Computed values

Formula; Symmetry; Theory; Drude plasma energy (maximum over directions) [eV]; Ratio of the highest to the intermediate plasma energy ħω_p
Cs3Tl5; C2/c; r2SCAN+rVV10; 1.92; 2.9
La3Ge3Br2; C2/m; r2SCAN+rVV10; 2.77; 2.2